Computed values

PBEsol run on LiScAlBiO₆ (No. 146), uniaxially strained by -3% along [11̄00] finished: static permittivity = 15.0